DFT results

We ran DFT-PBEsol on tetragonal Ge1 Hg1 Na2 Se4 [I4̄2m] and found that its bulk modulus is 28 GPa.